First-principles data

Within DD-r2SCAN, Pb on Hf's site in monoclinic HfO2 in P21/c (net spin 1 μB at charge -1 and 0 μB at charge -2) (remark: one charge is never the lowest (negative U)) is found to have a mass-weighted displacement ΔQ between the charge states (-1/-2) of 1.76 amu^½ Å and a largest displacement of an atom between the charge states (-1/-2) of 0.15 Å.